Simulation summary

compound, case, method, z_max − z_min of the slab's atomic positions [Å], shortest interatomic contact [Å]
rock-salt HRb, "(110) slab, 8.4 Å thick film", DFT-PBEsol, 6.154, 2.812